First-principles data

formula, space group, system, theory, remark, result
adsorbate layer of CH on Al3Ta(110) with Al termination, -, A = 1.4 nm², rev-vdW-DF2, not checked against measurements; the surface itself rearranges, "mean formation energy per adsorbate at 8.6 per nm², against CH4(g) and H2(g) 1.64 eV; mean formation energy per adsorbate at 9.3 per nm², against CH4(g) and H2(g) 1.68 eV; mean formation energy per adsorbate at 10.0 per nm², against CH4(g) and H2(g) 1.72 eV"
isolated system of one neutral neon atom and one neutral scandium atom, -, "lowest-energy electronic solution found, vs. two non-interacting atoms", scalar-relativistic CCSD(T), not checked against measurements, pair potential V(r) at r = 1.5 Å 5.919 eV; pair potential V(r) at r = 1.6 Å 3.833 eV; pair potential V(r) at r = 1.8 Å 1.700 eV; pair potential V(r) at r = 2 Å 0.877 eV; pair potential V(r) at r = 2.2 Å 0.546 eV; pair potential V(r) at r = 2.4 Å 0.359 eV
zinc-blende AlP, F-43m, "Cu on Al's site, charge -2", PBEsol, -, isotropic on-site force constant of Cu 6.3 eV/Å²
EtOH adsorbed on a free sheet of graphene, -, molecularly adsorbed at 0.77 per nm², r2SCAN+rVV10, -, closest-contact distance between adsorbate H and surface C atoms not bonded to each other 2.63 Å